DFT results

compound  symmetry  system  functional  remark  E_vac − EF [eV]  lab value
AuCd(11-20) surface  R-3m  slab thickness = 10.5 Å  optB88-vdW  -  4.5  -
PtNiSi2(010) surface  Pmn2_1  slab thickness = 10.8 Å  r2SCAN meta-GGA  -  4.9  -
Ge2Sb2Se5  -  neutral selenium monovacancy (next to 3 Ge and 3 Sb) in a sheet, periodic cell with 36 atoms  rev-vdW-DF2  doubtful  4.5  -
ReSTe  R3m  sheet, 4 layers  DFT (PBEsol)  doubtful  4.6  -
TiW4  C2/m  (110) surface, 8.4 Å film  DFT (PBE)  -  4.4  -
Hf3Ge2(100) surface  P4/mbm  slab thickness = 10.6 Å  r2SCAN meta-GGA  -  3.9  -
SbRhS4  -  substitutional bismuth on the sulfur site (next to 3 Rh) in a sheet, doped with 12.5% bismuth  r²SCAN+D3(BJ)-ATM  doubtful  5.5  -
MgFeClI2Br  -  sheet  DFT (PBE)  doubtful: the run may have ended in a false, metastable or unconverged electronic or spin state  5.0  -
WGeSi  I4mm  (100) surface, 8.2 Å film  DFT (PBE)  -  4.8  -
Co2AgCu(110) surface  P4mm  slab thickness = 3.8 Å  DFT (PBE)  -  4.7  -
hexagonal close-packed Zn(0001) surface  -  slab thickness = 11.6 Å  DFT (PBEsol)  -  4.3  work function 4.26 eV ((0001) face, photoelectric)
PtNiSi  I-4m2  (100) surface, 7.8 Å film  r2SCAN meta-GGA  -  5.1  -
TiPt3  -  (111) slab, approximately 9 Å thick, with Ir on the outermost Pt sites  vdW-DF-cx  -  5.1  -
NbSSe  R3m  two-dimensional crystal, 1 ML  PBE+D3(BJ)  doubtful  5.6  -
SbAs(11-20) surface  R3m  slab thickness = 14.2 Å  DFT (PBEsol)  doubtful  4.5  -
TiSe(001) surface  Pnma  slab thickness = 12.5 Å  r2SCAN meta-GGA  -  4.0  -
Heusler TiRu2Al(110) surface  -  slab thickness = 4.3 Å  DFT (PBEsol)  -  4.7  -
MoP2  C2/m  (100) surface, 7.4 Å film  r2SCAN meta-GGA  -  4.7  -
SnO  -  In substituting for Sn in a sheet, 5.56% In  PBE+D3(BJ)  -  4.5  -
HfZrCN(11-20) surface  P3m1  slab thickness = 4.8 Å  DFT (PBE)  -  3.4  -
In2Ga4SeS5  -  neutral gallium monovacancy (site 3 of 4) in a sheet, periodic cell with 36 atoms  DFT-LDA  -  6.0  -
Fe3Co(010) surface  Cmmm  slab thickness = 4.0 Å  DFT (PBE)  -  4.7  -
In2SbBi  P4mm  two-dimensional crystal, 2-layer slab  PBE+D3(BJ)  doubtful  4.1  -
monteponite (CdO)  -  (110) surface, slab thickness = 10.1 Å  LAK  -  5.2  -
Ti2CN(11-20) surface  R-3m  slab thickness = 7.5 Å  DFT (PBEsol)  -  3.7  -
GaSn(100) surface  I-4m2  slab thickness = 13.9 Å  DFT-LDA  -  4.2  -
ordered W0.5Mo0.5(100) surface  Cmmm  slab thickness = 7.8 Å  DFT (PBE)  -  3.4  -
AgTe2Se(100) surface  I4/mmm  slab thickness = 5.8 Å  DFT (PBE)  -  4.1  -
TiMoC(100) surface  I-4m2  slab thickness = 8.5 Å  DFT (PBEsol)  -  4.1  -
TaNbCN(11-20) surface  R3m  slab thickness = 9.4 Å  DFT (PBE)  -  3.9  -
Ba2N(10-11) surface  R-3m  slab thickness = 6.7 Å  AM05  -  0.1  -
ZrVS4  -  two-dimensional crystal  PW91  -  6.0  -